Calculated properties

Pb₄CdSe₃Te₂ (space group Cm, #8) / PET-OMAD-S (machine-learned potential) (remark: without LO-TO splitting) / highest zone-center phonon frequency: 146 cm-1
MgZnO₂ (space group Cm, #8) / PBE / lattice constant a: 11.87 Å / lattice constant b: 3.301 Å / lattice constant c: 7.744 Å / density: 4.119 g/cm³ / mean distance to the nearest neighbour: 1.990 Å / β of the conventional cell: 104.1 °
Pb2ZrTiO6 (space group P4mm) / PBE / density: 7.559 g/cm³ / mean distance to the nearest neighbour: 2.047 Å / lattice constant a: 5.673 Å / lattice constant c: 4.434 Å / shortest distance from Pb to another atom: 2.534 Å
Mo₂Se₃Te (space group P3m1, #156), -1.6% biaxial strain in the (0001) plane / PBE+D3(BJ) / strain normal to the (0001) plane: 0.688 %
ZrTi₃O₈ (space group P1, #1), -1% biaxial strain in the (001) plane / SevenNet-l3i5 (machine-learned potential) / volume: 12 Å³/atom
CoCrCl6, sheet, +4% uniaxial strain along a shortest lattice vector / PBEsol / mean distance to the nearest neighbour: 2.246 Å / height between the outermost atoms: 2.577 Å / shortest distance from Cl to its first shell of neighbours: 2.230 Å / longest distance from Cl to its first shell of neighbours: 2.337 Å / transverse strain in the plane: -0.976 %
HfSSe, freestanding sheet, +0.8% uniaxial strain along a shortest lattice vector / LDA / computed band gap: 0.6 eV
InGa₃Al₂As₆ (space group P3m1, #156), +1% biaxial strain in the (11-20) plane / PET-OMAD-S (machine-learned potential) / volume: 24 Å³/atom
Fe₃Al (space group P6₃/mmc, #194), at 12 GPa / MEAM (force field) / volume: 11 Å³/atom
NaLiAu2Ge2 (space group Imm2) / r2SCAN / density of states within about 0.2 eV of the Fermi level: 0.255 states/eV per atom
TaGeSi (space group P3₂12, #153) / PBEsol / density of states within about 0.2 eV of the Fermi level: 0.383 states/eV per atom
fluorite-type NiSi₂, at 16 GPa / PBE / density of states within about 0.2 eV of the Fermi level: 0.284 states/eV per atom / mean Fermi velocity: 6.274 10⁵ m/s
TiPdSi₂ (space group Pmc2₁, #26), -2.4% uniaxial strain along [001] / PBEsol / volume: 14 Å³/atom
Mn5FeSn2 (space group Amm2), +1.2% biaxial strain in the (010) plane / LDA / computed band gap: 0.0 eV
diamond (C), +5.4% shear strain between [110] and [001] / PBEsol / computed band gap: 3.7 eV; vs experiment: unstrained C (diamond, Fd-3m): band gap = 5.45 eV
hexagonal close-packed Li / SCAN / density of states within about 0.2 eV of the Fermi level: 0.456 states/eV per atom / mean Fermi velocity: 8.407 10⁵ m/s